Computed values

With HSE06, we obtain for Hf₂O₃(SeO₃) in P2₁/c a volume per atom of 12 A^3/atom.

With r2SCAN+D4, we obtain for 1T-rhodium ditelluride a magnetic moment per atom of 0.0 μ_B/atom.

Calculations on nickel palladium oxide (Ni₃PdO₄) in R3̄m with r2SCAN+U yield a formation energy of -1.0 eV atom⁻¹.

With r2SCAN, we obtain for protactinium hafnium nitride (PaHfN₂) in R3̄m a formation energy of -1.9 eV atom⁻¹.

With BEEF-vdW, we obtain for θ-tantalum(III) nitride (compare: structure) an energy of formation ΔE_f at the BEEF-vdW level of -1.058 eV atom⁻¹, a σ(ΔE_f) over the BEEF-vdW ensemble of 0.205 eV atom⁻¹, an uncertainty in the energy above the trial's reported lower-energy polymorph of 21 meV per atom and a percentage of ensemble members favoring it over the trial's reported lower-energy structure of 13 %. As measured, TaN (phase not stated) has a formation enthalpy of -58.2 kcal/mol (298 K).

Calculations on Cu3FeS4 in I-42m with PBE yield a highest magnetic moment on any atom of 2.69 μB, a net magnetization of 0.24 T, a spin polarization ratio at the Fermi energy (absolute value) of 61 % and a ferromagnetic stabilization energy relative to the lowest competing magnetic order of 45 meV per magnetic atom.

Calculations on Li4Mg3O5 in R-3m with r2SCAN yield a magnetic moment per atom of 0.0 μ_B/atom.

With r2SCAN, we obtain for the Lu-Y-Al compound Lu₂YAl₃ in P3̄m1 a magnetic moment per atom of 0.0 μ_B/atom.

With HSE06, we obtain for Zn₂Hf₅O₁₁F₂ in P1 a volume per atom of 11 A^3/atom.

With HSE06, we obtain for niobium molybdenum oxide (Nb₂Mo₂O₁₁) in C2/m a computed band gap of 3.2 eV.

With HSE06, we obtain for thorium tritelluride (ThTe₃) in P2₁/m a computed E_g (direct) of 1.11 eV.

Calculations on PbU₂O₄Cl₄ in P2/m with r2SCAN+rVV10 yield a highest magnetic moment on any atom of 0.87 μB, a net magnetization of 0.00 T and a ferromagnetic stabilization energy relative to the lowest competing magnetic order of -13 meV per magnetic atom.